Within r²SCAN, O at an interstitial site next to a C substitutional on N (O_i–C_N) in β-silicon nitride (P6_3/m) (charge +2, C1 symmetry, local vibrational mode: the 2nd highest of 2, in a phonon gap) (remark: its lab check passed, but had no case like this; may lie within the host's longitudinal optical band) is found to have a harmonic isotope shift ν(¹³C) − ν(¹²C) for substitution of the defect C atom of -1.1 cm-1 and a harmonic wavenumber shift Δν on substituting ¹⁸O for ¹⁶O at the defect's oxygen site of -6.7 cm-1.